Computed values

Compound & Symmetry & System & Theory & Largest atomic spin magnetic moment [μ_B] & experimental value \\
\hline
alpha-FeSO$_{4}$ & Cmcm & - & PBE+U & 3.617 & ordered moment 4.1 μB (CrVO4 type, for Fe) \\
tetragonal NbVO$_{4}$ & I4$_{1}$md & (110)-oriented surface, 4.7 Å thick film & GGA-PBEsol & 1.289 & - \\